Calculated properties

Q: What does r²SCAN give for a neutral O interstitial (O_i) in RuCuZn2 (C2/m) (36-atom cell)?
A: The density of electronic states g(E) within roughly 0.4 eV on either side of the Fermi level is 0.536 states/eV per atom.

Q: What does optPBE-vdW give for Zn substituting for Cu in ZrRh2Cu (P4/mmm) (1 in 8) (remark: doubtful)?
A: The density of electronic states g(E) within roughly 0.4 eV on either side of the Fermi level is 0.743 states/eV per atom.